O-site-doped ZnO (P63mc, [H]/([H]+[O]) = 6.25%, N_H = 2.6×10²¹ cm⁻³), periodically repeated neutral impurity with 3m point symmetry, at the pure host's r2SCAN lattice constants, SOC not included by r²SCAN (remark: the same calculation in HSE06 missed its lab check; another form is close in energy, and other methods may prefer it) → optical effective mass along c (undoped host with as many electrons in rigid bands) 0.570 m_e, optical effective mass perpendicular to c (undoped host with as many electrons in rigid bands) 0.592 m_e
Zn-site-doped ZnO (P63mc, [Sc]/([Sc]+[Zn]) = 2.78%, N_Sc = 1.2×10²¹ cm⁻³), periodic dopants in charge state q = 0, undoped lattice parameters from r2SCAN, w/o SOC by r²SCAN (remark: the same calculation in HSE06 missed its lab check) → optical effective mass along c (undoped host with as many electrons in rigid bands) 0.457 m_e, optical effective mass perpendicular to c (undoped host with as many electrons in rigid bands) 0.477 m_e
2H-WSe<sub>2</sub> (P63/mmc) substitutionally doped with tantalum to 3.2×10²⁰ cm⁻³ (2% of the tungsten sites), layered bulk, neutral dopants in a periodic supercell, undoped r2SCAN+rVV10 lattice parameters, without SOC by LAK on r2SCAN+rVV10 geometries (remark: the same calculation in HSE06 missed its lab check) → optical effective mass along c (undoped host with as many holes in rigid bands) 0.886 m_e, optical effective mass perpendicular to c (undoped host with as many holes in rigid bands) 0.801 m_e
Si3Ge (P-4m2) with B on 6.25% of the Ge sites (7.5×10²⁰ cm⁻³), ordered alloy, periodic array of neutral dopants, at the undoped r2SCAN lattice, no spin-orbit coupling by r²SCAN (remark: the same calculation in HSE06 missed its lab check) → optical effective mass along c (undoped host with as many holes in rigid bands) 0.343 m_e, optical effective mass perpendicular to c (undoped host with as many holes in rigid bands) 0.344 m_e
2H-MoS2 (P63/mmc) with As on 1% of the S sites (3.7×10²⁰ cm⁻³), bulk layered crystal, periodic array of neutral dopants, at the undoped r2SCAN+rVV10 lattice, no spin-orbit coupling by r2SCAN on r2SCAN+rVV10 geometries (remark: the same calculation in HSE06 missed its lab check) → optical effective mass along c (undoped host with as many holes in rigid bands) 0.913 m_e, optical effective mass perpendicular to c (undoped host with as many holes in rigid bands) 0.734 m_e
InGaZnO4 (R3m) with Nb on 25% of the In sites (3.1×10²¹ cm⁻³), crystal with Ga and Zn in separate layers, periodic array of neutral dopants, at the undoped r2SCAN lattice, site symmetry 3m, no spin-orbit coupling by TASK on r2SCAN geometries (remark: the same calculation in HSE06 missed its lab check; another form is close in energy, and other methods may prefer it; dopant states pin the Fermi level, so the carrier count is an estimate) → optical effective mass along c (undoped host with as many electrons in rigid bands) 0.414 m_e, optical effective mass perpendicular to c (undoped host with as many electrons in rigid bands) 0.396 m_e
Se-doped GaN (P63mc, 2.08% of N sites substituted, 9.2×10²⁰ cm⁻³), periodic dopants in charge state q = 0, undoped lattice parameters from r2SCAN, w/o SOC by TASK on r2SCAN geometries (remark: the same calculation in HSE06 missed its lab check) → optical effective mass along c (undoped host with as many electrons in rigid bands) 0.374 m_e, optical effective mass perpendicular to c (undoped host with as many electrons in rigid bands) 0.425 m_e
Ga-site-doped GaN (P63mc, [Sn]/([Sn]+[Ga]) = 6.25%, N_Sn = 2.7×10²¹ cm⁻³), periodic dopants in charge state q = 0, undoped lattice parameters from r2SCAN, w/o SOC by TASK on r2SCAN geometries (remark: the same calculation in HSE06 missed its lab check) → optical effective mass along c (undoped host with as many electrons in rigid bands) 0.557 m_e, optical effective mass perpendicular to c (undoped host with as many electrons in rigid bands) 0.629 m_e
Zn-site-doped ZnO (P63mc, [In]/([In]+[Zn]) = 2.78%, N_In = 1.2×10²¹ cm⁻³), periodic dopants in charge state q = 0, undoped lattice parameters from r2SCAN, w/o SOC by TASK on r2SCAN geometries (remark: the same calculation in HSE06 missed its lab check) → optical effective mass along c (undoped host with as many electrons in rigid bands) 0.447 m_e, optical effective mass perpendicular to c (undoped host with as many electrons in rigid bands) 0.467 m_e
2H-MoS<sub>2</sub> (P63/mmc) containing 2.3×10²¹ cm⁻³ substitutional Nb_Mo defects (12.5% of Mo sites), layered bulk, neutral dopants in a periodic supercell, undoped r2SCAN+rVV10 lattice parameters, without SOC by r2SCAN on r2SCAN+rVV10 geometries (remark: the same calculation in HSE06 missed its lab check) → optical effective mass along c (undoped host with as many holes in rigid bands) 1.17 m_e, optical effective mass perpendicular to c (undoped host with as many holes in rigid bands) 0.885 m_e
Ga-site-doped GaN (P63mc, [Si]/([Si]+[Ga]) = 6.25%, N_Si = 2.7×10²¹ cm⁻³), periodic dopants in charge state q = 0, undoped lattice parameters from r2SCAN, w/o SOC by LAK on r2SCAN geometries (remark: the same calculation in HSE06 missed its lab check) → optical effective mass along c (undoped host with as many electrons in rigid bands) 0.583 m_e, optical effective mass perpendicular to c (undoped host with as many electrons in rigid bands) 0.649 m_e
SnO2 (P42/mnm) with F on 3.12% of the O sites (1.7×10²¹ cm⁻³), periodic array of neutral dopants, at the undoped r2SCAN lattice, no spin-orbit coupling by r²SCAN (remark: the same calculation in HSE06 missed its lab check) → optical effective mass along c (undoped host with as many electrons in rigid bands) 0.399 m_e, optical effective mass perpendicular to c (undoped host with as many electrons in rigid bands) 0.489 m_e
2H-WS<sub>2</sub> (P63/mmc) containing 2.3×10²¹ cm⁻³ substitutional Nb_W defects (12.5% of W sites), layered bulk, neutral dopants in a periodic supercell, undoped r2SCAN+rVV10 lattice parameters, without SOC by TASK on r2SCAN+rVV10 geometries (remark: the same calculation in HSE06 missed its lab check) → optical effective mass along c (undoped host with as many holes in rigid bands) 1.17 m_e, optical effective mass perpendicular to c (undoped host with as many holes in rigid bands) 0.724 m_e
Sb-doped 4H-SiC (P6₃mc, 0.781% of Si sites substituted, 3.8×10²⁰ cm⁻³), periodic supercell, dopant charge state q = 0, h site next to 4 C, undoped r2SCAN cell parameters, site point group 3m, SOC not included by TASK on r2SCAN geometries (remark: the same calculation in HSE06 missed its lab check; another form is close in energy, and other methods may prefer it) → optical effective mass along c (undoped host with as many electrons in rigid bands) 0.404 m_e, optical effective mass perpendicular to c (undoped host with as many electrons in rigid bands) 0.384 m_e
S-doped GaN (P63mc, 2.08% of N sites substituted, 9.2×10²⁰ cm⁻³), periodic dopants in charge state q = 0, undoped lattice parameters from r2SCAN, w/o SOC by HSE06 on r2SCAN geometries (remark: this method missed its lab check) → optical effective mass along c (undoped host with as many electrons in rigid bands) 0.376 m_e, optical effective mass perpendicular to c (undoped host with as many electrons in rigid bands) 0.423 m_e
P63mc 4H-SiC with 2.08% B occupancy of the C sublattice (1.0×10²¹ cm⁻³), dopants: neutral and periodic, site: quasi-cubic, neighbors: 4 Si, lattice: undoped r2SCAN, site symmetry: 3m, SOC: off by TASK on r2SCAN geometries (remark: the same calculation in HSE06 missed its lab check; another form is close in energy, and other methods may prefer it) → optical effective mass along c (undoped host with as many holes in rigid bands) 0.942 m_e, optical effective mass perpendicular to c (undoped host with as many holes in rigid bands) 1.07 m_e
4H-SiC (P63mc) with Ga on 1.56% of the Si sites (7.6×10²⁰ cm⁻³), periodic array of neutral dopants, site beside 4 C (hexagonal), at the undoped r2SCAN lattice, site symmetry 3m, no spin-orbit coupling by LAK on r2SCAN geometries (remark: the same calculation in HSE06 missed its lab check; another form is close in energy, and other methods may prefer it) → optical effective mass along c (undoped host with as many holes in rigid bands) 1.04 m_e, optical effective mass perpendicular to c (undoped host with as many holes in rigid bands) 1.12 m_e
P-4m2 Si<sub>3</sub>Ge with 7.5×10²⁰ As atoms/cm³ occupying 2.08% of the Si positions, ordered alloy, periodic array of neutral dopants, site beside 2 Si and 2 Ge, at the undoped r2SCAN lattice, site symmetry mm2, no spin-orbit coupling by LAK on r2SCAN geometries (remark: the same calculation in HSE06 missed its lab check; another form is close in energy, and other methods may prefer it) → optical effective mass along c (undoped host with as many electrons in rigid bands) 0.439 m_e, optical effective mass perpendicular to c (undoped host with as many electrons in rigid bands) 0.465 m_e
P-4m2 Si<sub>3</sub>Ge with 7.5×10²⁰ B atoms/cm³ occupying 2.08% of the Si positions, ordered alloy, periodic array of neutral dopants, site beside 4 Si, at the undoped r2SCAN lattice, site symmetry -42m, no spin-orbit coupling by LAK on r2SCAN geometries (remark: the same calculation in HSE06 missed its lab check; another form is close in energy, and other methods may prefer it) → optical effective mass along c (undoped host with as many holes in rigid bands) 0.359 m_e, optical effective mass perpendicular to c (undoped host with as many holes in rigid bands) 0.358 m_e
Si3Ge (P-4m2) with Al on 4.17% of the Si sites (1.5×10²¹ cm⁻³), ordered alloy, periodic array of neutral dopants, site beside 2 Si and 2 Ge, at the undoped r2SCAN lattice, site symmetry mm2, no spin-orbit coupling by TASK on r2SCAN geometries (remark: the same calculation in HSE06 missed its lab check; another form is close in energy, and other methods may prefer it) → optical effective mass along c (undoped host with as many holes in rigid bands) 0.344 m_e, optical effective mass perpendicular to c (undoped host with as many holes in rigid bands) 0.343 m_e
Zn-site-doped ZnO (P63mc, [Sb]/([Sb]+[Zn]) = 2.78%, N_Sb = 1.2×10²¹ cm⁻³), periodically repeated neutral impurity with 3m point symmetry, at the pure host's r2SCAN lattice constants, SOC not included by TASK on r2SCAN geometries (remark: the same calculation in HSE06 missed its lab check; another form is close in energy, and other methods may prefer it) → optical effective mass along c (undoped host with as many electrons in rigid bands) 0.447 m_e, optical effective mass perpendicular to c (undoped host with as many electrons in rigid bands) 0.467 m_e
crystalline InGaZnO<sub>4</sub> (R3m) at a substitutional Ce doping level of 1.4×10²¹/cm³ (Ga-site fraction 11.1%), layered Ga/Zn ordering, periodically repeated neutral impurities, r2SCAN lattice of the pure host crystal, spin-orbit coupling not included by TASK on r2SCAN geometries (remark: the same calculation in HSE06 missed its lab check; dopant states pin the Fermi level, so the carrier count is an estimate) → optical effective mass along c (undoped host with as many electrons in rigid bands) 0.340 m_e, optical effective mass perpendicular to c (undoped host with as many electrons in rigid bands) 0.337 m_e
2H-WS<sub>2</sub> (P63/mmc) substitutionally doped with chlorine to 5.7×10²⁰ cm⁻³ (1.56% of the sulfur sites), layered bulk, neutral dopants in a periodic supercell, undoped r2SCAN+rVV10 lattice parameters, without SOC by r2SCAN on r2SCAN+rVV10 geometries (remark: the same calculation in HSE06 missed its lab check) → optical effective mass along c (undoped host with as many electrons in rigid bands) 0.566 m_e, optical effective mass perpendicular to c (undoped host with as many electrons in rigid bands) 0.623 m_e
2H-MoSe2 (P63/mmc) with V on 12.5% of the Mo sites (2.0×10²¹ cm⁻³), bulk layered crystal, periodic array of neutral dopants, at the undoped r2SCAN+rVV10 lattice, no spin-orbit coupling by r2SCAN on r2SCAN+rVV10 geometries (remark: the same calculation in HSE06 missed its lab check) → optical effective mass along c (undoped host with as many holes in rigid bands) 1.53 m_e, optical effective mass perpendicular to c (undoped host with as many holes in rigid bands) 0.905 m_e
crystalline InGaZnO<sub>4</sub> (R3m) containing 7.7×10²⁰ cm⁻³ of substitutional Zr on 6.25% of the In positions, layered Ga/Zn ordering, periodically repeated neutral impurities, r2SCAN lattice of the pure host crystal, spin-orbit coupling not included by TASK on r2SCAN geometries (remark: the same calculation in HSE06 missed its lab check) → optical effective mass along c (undoped host with as many electrons in rigid bands) 0.414 m_e, optical effective mass perpendicular to c (undoped host with as many electrons in rigid bands) 0.396 m_e
Zn-site-doped ZnO (P63mc, [Si]/([Si]+[Zn]) = 6.25%, N_Si = 2.6×10²¹ cm⁻³), periodic dopants in charge state q = 0, undoped lattice parameters from r2SCAN, w/o SOC by TASK on r2SCAN geometries (remark: the same calculation in HSE06 missed its lab check) → optical effective mass along c (undoped host with as many electrons in rigid bands) 0.639 m_e, optical effective mass perpendicular to c (undoped host with as many electrons in rigid bands) 0.683 m_e
P63mc 4H-SiC with 2.78% As occupancy of the C sublattice (1.3×10²¹ cm⁻³), periodic supercell, dopant charge state q = 0, h site next to 4 Si, undoped r2SCAN cell parameters, site point group 3m, SOC not included by TASK on r2SCAN geometries (remark: the same calculation in HSE06 missed its lab check; another form is close in energy, and other methods may prefer it) → optical effective mass along c (undoped host with as many electrons in rigid bands) 0.631 m_e, optical effective mass perpendicular to c (undoped host with as many electrons in rigid bands) 0.369 m_e
As-doped 4H-SiC (P6₃mc, 0.781% of C sites substituted, 3.8×10²⁰ cm⁻³), periodic supercell, dopant charge state q = 0, h site next to 4 Si, undoped r2SCAN cell parameters, site point group 3m, SOC not included by LAK on r2SCAN geometries (remark: the same calculation in HSE06 missed its lab check; another form is close in energy, and other methods may prefer it) → optical effective mass along c (undoped host with as many electrons in rigid bands) 0.460 m_e, optical effective mass perpendicular to c (undoped host with as many electrons in rigid bands) 0.405 m_e
P63mc 4H-SiC with 2.78% Sb occupancy of the Si sublattice (1.3×10²¹ cm⁻³), dopants: neutral and periodic, site: quasi-cubic, neighbors: 4 C, lattice: undoped r2SCAN, site symmetry: 3m, SOC: off by LAK on r2SCAN geometries (remark: the same calculation in HSE06 missed its lab check; another form is close in energy, and other methods may prefer it) → optical effective mass along c (undoped host with as many electrons in rigid bands) 0.707 m_e, optical effective mass perpendicular to c (undoped host with as many electrons in rigid bands) 0.387 m_e
crystalline InGaZnO<sub>4</sub> (R3m) at a substitutional Nb doping level of 1.4×10²¹/cm³ (Ga-site fraction 11.1%), crystalline, separate Ga and Zn layers, periodic dopants (q = 0, site sym. m), undoped r2SCAN cell, w/o SOC by r²SCAN (remark: the same calculation in HSE06 missed its lab check; another form is close in energy, and other methods may prefer it) → optical effective mass along c (undoped host with as many electrons in rigid bands) 0.519 m_e, optical effective mass perpendicular to c (undoped host with as many electrons in rigid bands) 0.444 m_e
crystalline InGaZnO<sub>4</sub> (R3m) at a substitutional Hf doping level of 3.1×10²¹/cm³ (In-site fraction 25%), layered Ga/Zn ordering, periodically repeated neutral impurities, r2SCAN lattice of the pure host crystal, spin-orbit coupling not included by TASK on r2SCAN geometries (remark: the same calculation in HSE06 missed its lab check) → optical effective mass along c (undoped host with as many electrons in rigid bands) 1.07 m_e, optical effective mass perpendicular to c (undoped host with as many electrons in rigid bands) 0.549 m_e
Mg-doped GaN (P63mc, 2.08% of Ga sites substituted, 9.2×10²⁰ cm⁻³), periodic dopants in charge state q = 0, undoped lattice parameters from r2SCAN, w/o SOC by TASK on r2SCAN geometries (remark: the same calculation in HSE06 missed its lab check) → optical effective mass along c (undoped host with as many holes in rigid bands) 1.43 m_e, optical effective mass perpendicular to c (undoped host with as many holes in rigid bands) 1.40 m_e